According to PW91, a N substitutional on O (NO) (4-fold site) in double perovskite strontium nickel molybdate (space group I4/m) (doped with 8.33% nitrogen) has a net spin moment of the cell of 3 μB and a largest spin moment on one atom of 1.501 μB.
At the r2SCAN+D3(BJ)-ATM level, a neutral Al vacancy (6-fold site) in theta-Al2O3 (space group C2/m) (30-atom cell) shows a net spin moment of the cell of 3 μB and a largest spin moment on one atom of 0.605 μB.
At the PBEsol level, a Cl substitutional on O (ClO) (next to 4 Be) in orthorhombic beryllium copper oxide Be3CuO4 (space group Amm2) (1 of 16 replaced) shows a net spin moment of the cell of 0.003 μB and a largest spin moment on one atom of 0.001 μB.
At the PW91 level, a C substitutional on N (CN) (site 2 of 4) in α-trisilicon tetranitride (1 of 16 replaced) (remark: doubtful) shows a net spin moment of the cell of 0.500 μB and a largest spin moment on one atom of 0.176 μB.
At the PBE level, a neutral O vacancy (site 7 of 7) in La2Ti2SiO9 (space group C2/m) (28-atom cell) (remark: doubtful: the moment doesn't fit the electron count, so bands are partly filled on this k-mesh) shows a net spin moment of the cell of 0.500 μB and a largest spin moment on one atom of 0.181 μB.
At the r2SCAN+rVV10 level, a Cd substitutional on In (CdIn) in rhombohedral indium gallium magnesium oxide InGaMgO4 (space group R3m) (1 of 4 replaced) shows a net spin moment of the cell of 1 μB and a largest spin moment on one atom of 0.171 μB.
At the PBE level, a neutral missing Sc atom (VSc) (site 3 of 3) in rhombohedral yttrium scandium oxide YSc3O6 (space group R3) (40 atoms per supercell) shows a net spin moment of the cell of 2.998 μB and a largest spin moment on one atom of 0.447 μB.
At the r2SCAN level, a neutral Si vacancy (site 2 of 2) in Sn3GeSi2N8 (space group Pm) (28-atom cell) (remark: doubtful) shows a net spin moment of the cell of 4 μB and a largest spin moment on one atom of 0.689 μB.
At the r2SCAN+rVV10 level, Pb substituting for In (site 6 of 8) in In8Te2Se3S3 (space group P3m1) (12.5% Pb) shows a net spin moment of the cell of 0.959 μB and a largest spin moment on one atom of 0.200 μB.
At the RPBE level, a Hg substitutional on In (HgIn) (site 2 of 2) in orthorhombic Sc2In2AlGaN6 (space group Pmm2) (1 of 4 replaced) (remark: doubtful: the moment doesn't fit the electron count, so bands are partly filled on this k-mesh) shows a net spin moment of the cell of 0.563 μB and a largest spin moment on one atom of 0.066 μB.
According to SCAN, a neutral native S interstitial (S_i) in cubic manganese thiochromite (MnCr2S4) (space group Fd-3m) (28 atoms per supercell) has a net spin moment of the cell of 3.999 μB and a largest spin moment on one atom of 4.197 μB.
At the r2SCAN level, triclinic Y6Sc6In3Si2N13 (space group P1) (long dopant–dopant distance) (remark: doubtful) shows a net spin moment of the cell of 0.471 μB and a largest spin moment on one atom of 0.241 μB.
At the LAK level, In substituting for Si (site 2 of 2) in Ge3Si3N8 (space group C2) (1 in 6) shows a net spin moment of the cell of 1 μB and a largest spin moment on one atom of 0.473 μB.
At the r2SCAN level, a neutral native Ta interstitial (Ta_i) in monoclinic yttrium tantalum niobium oxide Y2TaNbO8 (space group P2) (24 atoms per supercell) shows a net spin moment of the cell of 1 μB and a largest spin moment on one atom of 0.373 μB.
At the LDA level, a Ti substitutional on Nb (TiNb) in N-phase sodium metaniobate (1 of 8 replaced) (remark: doubtful) shows a net spin moment of the cell of 0.324 μB and a largest spin moment on one atom of 0.030 μB.
At the r2SCAN+rVV10 level, a Si substitutional on As (SiAs) (site 5 of 6) in trigonal indium aluminum arsenide In2AlAs3 (space group P3m1) (1 of 24 replaced) (remark: doubtful: the moment doesn't fit the electron count, so bands are partly filled on this k-mesh) shows a net spin moment of the cell of 0.556 μB and a largest spin moment on one atom of 0.082 μB.